Calculated properties

hybrid DFT (HSE06) gives V_Si near the interface of SiO₂ on polar 4H-SiC surfaces (interface model 4) (6.4 Å into the 4H-SiC from interface 2, the C face, (000-1), of 4H-SiC against SiO2, at a site bonded to 4 C) (remark: one site in one model; the defect moves or rebonds away from this site) a net spin moment (charge state +1) of 1 μB, a shortest distance across the vacancy, C-C (charge state +1) of 1.56 Å and a largest Hirshfeld spin of one atom, on C (charge state +1) of 0.48 μB.